Simulation summary

Formula	Symmetry	System	Method	Defect bond length d_H-Hf (shortest) [Å]	net spin magnetic moment [Bohr magnetons]
orthorhombic HfO₂	Pca2₁	H–La complex (Hᵢ–La_Hf), charge -2, C1 symmetry	r2SCAN	2.016	0